DFT results

## Cr₅FeRh₆ (Immm, No. 71)
DFT (r2SCAN) results
field gradient Vzz (Fe): -1.39 ×10²¹ V/m²
field gradient's asymmetry (Fe): 0.86

## CoNi₂Rh₉ (P4/mmm, No. 123)
DFT (r2SCAN) results
field gradient Vzz (Co): 3.44 ×10²¹ V/m²
field gradient's asymmetry (Co): 0.00
quadrupole coupling size (Co): 35.0 MHz
highest NQR line (Co): 7.49 MHz
field gradient Vzz (Ni): 0.03 ×10²¹ V/m²

## K₂MnO₇V₂ (P4̄2₁m, No. 113)
r2SCAN+U results
field gradient Vzz (K): -1.37 ×10²¹ V/m²
field gradient's asymmetry (K): 0.02
quadrupole coupling size (K): 2.00 MHz
highest NQR line (K): 0.999 MHz
field gradient Vzz (Mn): 4.77 ×10²¹ V/m²
field gradient's asymmetry (Mn): 0.00

## Ba₅CaZn₄ (P4/mmm, No. 123)
DFT (r2SCAN) results
field gradient Vzz (Ca): 0.33 ×10²¹ V/m²
field gradient's asymmetry (Ca): 0.00
quadrupole coupling size (Ca): 0.328 MHz
highest NQR line (Ca): 0.070 MHz

## AsCuO₆Sb (C2/c, No. 15)
r2SCAN+U results
field gradient Vzz (Cu): -20.5 ×10²¹ V/m²
field gradient's asymmetry (Cu): 0.78
quadrupole coupling size (Cu): 109 MHz
highest NQR line (Cu): 59.9 MHz
field gradient Vzz (Sb): 9.47 ×10²¹ V/m²
field gradient's asymmetry (Sb): 0.91

## AsBr₆CdCs (P312, No. 149)
r2SCAN+rVV10 results
field gradient Vzz (As): 0.032 ×10²¹ V/m²
field gradient's asymmetry (As): 0.00
quadrupole coupling size (As): 0.239 MHz
highest NQR line (As): 0.120 MHz
field gradient Vzz (Br): 24.7 ×10²¹ V/m²
field gradient's asymmetry (Br): 0.94

## Ca2PmTaO6 (Pc)
DFT (r2SCAN) results
field gradient Vzz (Ta): -8.05 ×10²¹ V/m²
field gradient's asymmetry (Ta): 0.77
quadrupole coupling size (Ta): 617 MHz
highest NQR line (Ta): 124 MHz

## Au₂CoSc₅ (Pbam, No. 55)
DFT (r2SCAN) results
field gradient Vzz (Co): 14.0 ×10²¹ V/m²
field gradient's asymmetry (Co): 0.07
quadrupole coupling size (Co): 142 MHz
highest NQR line (Co): 30.4 MHz